Computed values

Q: What does r2SCAN with HSE06 band edges give for interstitial Cr in monoclinic HfO2 (space group P21/c) (remark: a lower state may be missing; less sure for a partly filled d or f shell; a charge may not be stable; an unsure finite-size correction; the carriers may be the host's own; the host's gap may be too narrow)?
A: The (4+/5+) CTL above the VBM is 0.17 eV and the (4+/5+) CTL below the CBM is 5.52 eV.

Q: What does dielectric-dependent range-separated hybrid r2SCAN give for Ti on Mo's site beside an adatom of H in free-standing monolayer 2H-MoSe2 (remark: the same atoms are lower as another defect; such values missed their lab check)?
A: The (-/0) CTL above the VBM is 0.99 eV, the (-/0) CTL below the CBM is 1.45 eV and the vacuum-aligned ε(0/-1) is -5.00 eV.

Task: estimate the HSE result for Nb on Zr's site in ZrO2 (space group P42/nmc) (remark: less sure for a partly filled d or f shell; the host's gap may be too narrow; this method missed its lab check).
Answer: (0/+) CTL above the VBM 4.15 eV, (0/+) CTL below the CBM 1.59 eV, (-/0) CTL above the VBM 4.64 eV and (-/0) CTL below the CBM 1.10 eV

Q: What does DD-r2SCAN give for the point defect Rh_Ge in diamond-cubic germanium (space group Fd3̄m, #227) (net magnetization 1 μB (q = 0), 0 μB (q = -1))?
A: The (-/0) CTL above the VBM is 0.46 eV and the (-/0) CTL below the CBM is 0.25 eV.

Task: estimate the HISS result for the point defect Auᵢ in quartz (silica) (space group P3₂21, #154) (μ_tot(q = 0) = 1 μB, μ_tot(q = -1) = 0 μB, q = 0 in a metastable atomic configuration) (remark: one charge is never the lowest (negative U); this method missed its lab check).
Answer: (-/0) CTL above the VBM 3.92 eV and (-/0) CTL below the CBM 5.06 eV

Task: estimate the r2SCAN with HSE06 band edges + a polaron self-interaction correction result for the point defect Al_Zr in HZO (space group Cmmm, #65) (remark: the host's gap may be too narrow; the carriers probably lie mostly on the host's atoms; this method missed its lab check).
Answer: (-/0) CTL above the VBM 0.99 eV and (-/0) CTL below the CBM 4.31 eV

Q: What does HSE give for a nearest-neighbor Va_C–O_C pair in 3C-silicon carbide (space group F4̄3m, #216) (most stable configuration of each charge state) (remark: not checked against measurements)?
A: The (0/+) CTL above the VBM is 1.79 eV, the pressure derivative of the (+1/0) level position above the valence-band maximum is 5 meV/GPa and the shift per unit pressure of the (+1/0) trap depth measured from the conduction band edge, EC − ET is -7 meV/GPa.

Task: estimate the HSE result for the point defect B_Y in YAG (YAG) (space group Ia3̄d, #230) (remark: a charge may not be stable; the host's gap may be too narrow).
Answer: (+/3+) CTL above the VBM 0.17 eV and (+/3+) CTL below the CBM 6.12 eV